DFT results

Within r²SCAN+rVV10, rhombohedral Sn₆GePb₉ (space group #160) is found to have a calculated band gap E_g of 0.00 eV. hexagonal Ni₄AlAs₃ (space group #187) (-1% uniaxial strain along [0001]) was studied in PBEsol, where its calculated band gap E_g equals 0.00 eV. LiH2N (space group P-421m) was studied in HSE06@PBE, where its calculated band gap E_g equals 5.36 eV. hexagonal PtS₂ (space group #194) was studied in r²SCAN+D3(BJ), where its calculated band gap E_g equals 0.00 eV. In experiments on PtS2 (P-3m1), the band gap is 0.95 eV (layer-type structure).